Crystal	Space group	Method	Result	experimental value
Ca2Mg5Si8O22F2	C2/m	r2SCAN shifted to the HSE06 gap	589 nm refractive index for polarization 40° off the c-axis 1.59; refractive index n_b at 589 nm 1.59; 589 nm refractive index along an indicatrix axis inclined at 26° to a 1.60	refractive index = 1.602 (fluor-tremolite, monoclinic, at 589 nm, greatest principal value)
Ni2CrO2(BO3)	#55	r2SCAN+U shifted to the HSE06 gap	refractive index along the a axis at 589 nm 2.06; refractive index n_b at 589 nm 2.00; refractive index at 589 nm for light polarized along c 2.04	-
C18H10Cl2	#2	r2SCAN+rVV10 shifted to the HSE06 gap	589 nm refractive index along an indicatrix axis inclined at 6° to a 1.62; principal refractive index at 589 nm (28° from b) 2.66; 589 nm refractive index for polarization 26° off the c-axis 2.95	-
CaZrWO6	#163	r2SCAN shifted to the HSE06 gap	n_o(589 nm) 2.15; refractive index at 589 nm for light polarized along c 1.99	-
Na9O2Br3	#164	r2SCAN shifted to the HSE06 gap	n_o(589 nm) 1.28; refractive index at 589 nm for light polarized along c 2.12	-
K3BaCu7S6	#12	r2SCAN shifted to the HSE06 gap	index of refraction at 589 nm for light polarized perpendicular to the ab-plane 2.54; refractive index n_b at 589 nm 2.88; refractive index along the a axis at 589 nm 2.96	-
Ba3Sc2Bi4	#12	r2SCAN shifted to the HSE06 gap + spin-orbit coupling	589 nm refractive index for polarization 27° off the c-axis 3.08; 589 nm refractive index along an indicatrix axis inclined at 59° to a 3.23; refractive index n_b at 589 nm 3.63	-
C6H7IN2S	#2	r2SCAN+rVV10 shifted to the HSE06 gap	589 nm refractive index along an indicatrix axis inclined at 17° to a 1.89; principal refractive index at 589 nm (6° from b) 2.18; refractive index at 589 nm nearly normal to the ab plane 2.38	-
WMo3S8	P-6m2	r2SCAN+rVV10 shifted to the HSE06 gap	n_o(589 nm) 4.85; refractive index at 589 nm for light polarized along c 3.10	-
KNaYCl5	#15	r2SCAN+rVV10 shifted to the HSE06 gap	refractive index at 589 nm for light polarized along c 1.63; refractive index n_b at 589 nm 1.65; index of refraction for 589 nm light polarized perpendicular to the bc-plane 1.65	-
RbTaWO6	#74	r2SCAN shifted to the HSE06 gap	refractive index along the a axis at 589 nm 2.17; refractive index n_b at 589 nm 2.18; refractive index at 589 nm for light polarized along c 2.18	-
Zr6CBr12	#148	r2SCAN+rVV10 shifted to the HSE06 gap	n_o(589 nm) 2.64; refractive index at 589 nm for light polarized along c 2.33	-
Pd2OF2	#1	r2SCAN shifted to the HSE06 gap	589 nm refractive index along an indicatrix axis inclined at 26° to a 1.88; 589 nm refractive index for polarization 31° off the c-axis 2.43; principal refractive index at 589 nm (26° from b) 2.80	-
Rb5US5	#12	r2SCAN+rVV10 shifted to the HSE06 gap	589 nm refractive index along an indicatrix axis inclined at 17° to a 2.06; 589 nm refractive index for polarization 38° off the c-axis 2.09; refractive index n_b at 589 nm 2.13	-
C2H2BrN3Zn	#14	r2SCAN+rVV10 shifted to the HSE06 gap	589 nm refractive index along an indicatrix axis inclined at 21° to a 1.68; refractive index n_b at 589 nm 1.70; 589 nm refractive index for polarization 47° off the c-axis 1.79	-
Cu2NiO3	Pmmn	r2SCAN+U shifted to the HSE06 gap	refractive index along the a axis at 589 nm 3.26; refractive index n_b at 589 nm 2.54; refractive index at 589 nm for light polarized along c 2.31	-
Mg(H2SO4)2(HSO4)2	#14	r2SCAN+rVV10 shifted to the HSE06 gap	589 nm refractive index for polarization 48° off the c-axis 1.52; refractive index n_b at 589 nm 1.57; 589 nm refractive index along an indicatrix axis inclined at 33° to a 1.58	-
LiV2O2F3	Cc	r2SCAN+U shifted to the HSE06 gap	index of refraction at 589 nm approximately perpendicular to the bc-plane 1.67; refractive index n_b at 589 nm 2.08; 589 nm refractive index for polarization 6° off the c-axis 2.46	-
Na3ScSb2S6	#12	r2SCAN shifted to the HSE06 gap	index of refraction at 589 nm for light polarized perpendicular to the ab-plane 2.84; refractive index along the a axis at 589 nm 3.64; refractive index n_b at 589 nm 3.65	-
RbPb2PuBr8	P2/m	r2SCAN+rVV10 shifted to the HSE06 gap	589 nm refractive index for polarization 25° off the c-axis 1.84; 589 nm refractive index along an indicatrix axis inclined at 26° to a 1.89; refractive index n_b at 589 nm 1.89	-
Gd4OsBr4	C2/c	r2SCAN+rVV10 shifted to the HSE06 gap	589 nm refractive index along an indicatrix axis inclined at 39° to a 2.99; refractive index n_b at 589 nm 3.11; 589 nm refractive index for polarization 40° off the c-axis 3.23	-
C8H8CuN4NaO2Se4	#14	r2SCAN+rVV10 shifted to the HSE06 gap	589 nm refractive index along an indicatrix axis inclined at 18° to a 1.67; refractive index n_b at 589 nm 2.46; 589 nm refractive index for polarization 21° off the c-axis 2.59	-
C10H8O4	#2	r2SCAN+rVV10 shifted to the HSE06 gap	refractive index along the a axis at 589 nm 1.56; n(589 nm, E nearly ⊥ ac) 1.98; 589 nm refractive index for polarization 9° off the c-axis 2.47	-
BaPdSeO6	#149	r2SCAN shifted to the HSE06 gap	n_o(589 nm) 2.36; refractive index at 589 nm for light polarized along c 2.07	-
CaAu2SnS4	I222	r2SCAN+rVV10 shifted to the HSE06 gap	refractive index along the a axis at 589 nm 2.82; refractive index n_b at 589 nm 2.63; refractive index at 589 nm for light polarized along c 2.71	-
C12H22CdCl2N4S2	#2	r2SCAN+rVV10 shifted to the HSE06 gap	589 nm refractive index for polarization 5° off the c-axis 1.65; principal refractive index at 589 nm (32° from b) 1.67; 589 nm refractive index along an indicatrix axis inclined at 28° to a 1.92	-
TlLa2NiO6	#14	r2SCAN+U shifted to the HSE06 gap	589 nm refractive index for polarization 45° off the c-axis 2.67; refractive index n_b at 589 nm 2.99; 589 nm refractive index along an indicatrix axis inclined at 13° to a 3.21	-
Cs2LiSrCl5	#36	r2SCAN+rVV10 shifted to the HSE06 gap	refractive index along the a axis at 589 nm 1.64; refractive index n_b at 589 nm 1.63; refractive index at 589 nm for light polarized along c 1.62	-
C6H2Cl3I	#14	r2SCAN+rVV10 shifted to the HSE06 gap	589 nm refractive index along an indicatrix axis inclined at 25° to a 1.64; refractive index n_b at 589 nm 2.02; 589 nm refractive index for polarization 36° off the c-axis 2.18	-
MgSiF6·6H2O	#14	r2SCAN+rVV10 shifted to the HSE06 gap	refractive index n_b at 589 nm 1.36; 589 nm refractive index along an indicatrix axis inclined at 34° to a 1.36; 589 nm refractive index for polarization 43° off the c-axis 1.38	MgSiF6(H2O)6 (phase not stated): refractive index = 1.3439 (at 589 nm, in the basal plane, 298 K)
Cs4KH3F2	#71	r2SCAN+rVV10 shifted to the HSE06 gap	refractive index along the a axis at 589 nm 1.68; refractive index n_b at 589 nm 1.68; refractive index at 589 nm for light polarized along c 1.69	-
TlSmS2	R-3m	r2SCAN+rVV10 shifted to the HSE06 gap	n_o(589 nm) 2.73; refractive index at 589 nm for light polarized along c 2.79	-